Simulation summary

| Compound | Symmetry | Case | Method | Result |
|---|---|---|---|---|
| Pd6AuBi | P4/mmm | - | r²SCAN+rVV10 | calculated density 13.47 g/cm^3; signed distance to the hull of all other phases (positive above) 26 meV per atom; E_coh per atom 4.30 eV atom⁻¹; density of states at the Fermi energy 0.70 per eV per atom |
| hcp Ru | P63/mmc | (10-11) surface | GGA-PBE | surface energy γ 2.93 J m⁻² |
| AuTaS2 | P-6m2 | - | GGA-PBE | ΔE_f -0.78 eV atom⁻¹ |
| ReP2 (10-1) surface | C2/m | - | r²SCAN | electron work function 5.25 eV |